First-principles data

Compound & Symmetry & Case & Method & Remark & Result \\
\hline
amorphous SiO$_2$ slab bearing 4.1 OH per square nanometer of surface & - & band of the C-C stretch of CH3 bonded to C (mixed with the N-C stretch of CH3 bonded to N; one mode per cell) at the reacting site before the step O-H* + O-Hf(NEtMe)3* → (O)2Hf(NEtMe)2* + HNEtMe (earlier: Hf(NEtMe)4 binds at O-H and loses NEtMe as HNEtMe), cell covering 1.5 square nanometres & GGA-PBEsol & such values missed their lab check in r2SCAN+rVV10; one small patch, and a learned potential made the glass & harmonic wavenumber 1026 cm⁻¹ \\
Si(001)-2×1 without spectator adsorbates & - & loss peak (mostly the Ge-H stretch of GeH bonded to three Si) in the infrared difference spectrum (after less before, reacting groups only, field normal to the surface, 20 cm-1 line width) of the step H* + H* → H2(g) (at neighbouring atoms of two dimers in one row (Si-H and Ge-H)), cell covering 2.4 square nanometres & r2SCAN+rVV10 & the product may have lower forms & harmonic wavenumber 2086 cm⁻¹ \\
monoclinic HfO2 & P21/c & C on O's site next to Sr on Hf's site, charge +2, at a 3-fold site of O, C1 symmetry, local vibrational mode: the 3rd highest of 3, mostly of atoms other than the defect's C & PBEsol at r2SCAN's lattice & its lab check passed, but had no case like this; may lie within the host's longitudinal optical band & harmonic wavenumber 830 cm⁻¹ \\
β-Si3N4(0001) with 6.0 NH2 and 6.0 NH per nm² & - & band of the antisymmetric C-H stretch of CH3 bonded to N (the higher in wavenumber of 2 such; 3 modes per cell) at the reacting site after the step N-H* + Hf(NMe2)4 → N-Hf(NMe2)3* + HNMe2, 1.5 nm² cell & r2SCAN+rVV10 & such values missed their lab check in r2SCAN+rVV10; the product may have lower forms & intensity-weighted band centre (harmonic) 3063 cm⁻¹; anharmonic frequency (Morse estimate) 2927 cm⁻¹; harmonic wavenumber with deuterium substituted for hydrogen 2264 cm⁻¹ \\